First-principles data

With optB88-vdW//rev-vdW-DF2, we obtain for the reaction RuCp2* → Ru(cyclo[CCHCHCHCH])(Cp)* + H* on Ru(0001) (remark: the same calculation in rev-vdW-DF2 missed its lab check) an activation barrier from the adsorbed reactant of 0.31 eV and an energy of the transition state relative to the gas-phase reactant of -0.78 eV.